First-principles data

Q: What does PBEsol give for a neutral Pt-on-Ru antisite defect (Pt_Ru) in RuRh2Pt [I-4m2] (32-atom supercell)?
A: The density of states within about 0.4 eV of the Fermi energy is 1.235 states/eV per atom.

Q: What does r²SCAN give for a neutral Pd vacancy in Mg4Pd3 [R-3] (28-atom cell) (remark: doubtful)?
A: The density of states within about 0.4 eV of the Fermi energy is 0.370 states/eV per atom.

Task: estimate the PBEsol result for a neutral native Ca interstitial (Ca_i) in Ca8PdAu5 [I-4] (28-atom supercell).
Answer: density of states within about 0.4 eV of the Fermi energy 0.569 states/eV per atom

Task: estimate the PBEsol+D3(BJ) result for BaCa2Mg2In2 [R-3m].
Answer: density of states within about 0.4 eV of the Fermi energy 0.662 states/eV per atom

Task: estimate the rev-vdW-DF2 result for a Pt dopant on an Au site (Pt_Au) in Ti3Ni2Au3 [P-62m] (1 of 9 replaced).
Answer: density of states within about 0.4 eV of the Fermi energy 0.889 states/eV per atom

Q: What does HSE06 give for Pd3NiGe4 [Pm]?
A: The density of states within about 0.4 eV of the Fermi energy is 0.236 states/eV per atom.

Q: What does WC give for a Li dopant on a Pd site (Li_Pd) (site 3 of 6) in CoPd [P3m1] (x_Li = 16.7%)?
A: The density of states within about 0.4 eV of the Fermi energy is 0.952 states/eV per atom, the spin polarization near the Fermi level is -54.10 %, the net spin magnetic moment per cell is 11.58 μB and the maximum site-projected spin moment is 1.841 μB.

Q: What does PBEsol give for Hf2TiIr2PdZnIn2 [Amm2]?
A: The density of states within about 0.4 eV of the Fermi energy is 0.515 states/eV per atom and the formation energy referenced to the Amm2 phases of Ti3Ir2PdZnIn2 and Hf3Ir2PdZnIn2 is 7.590 meV per atom.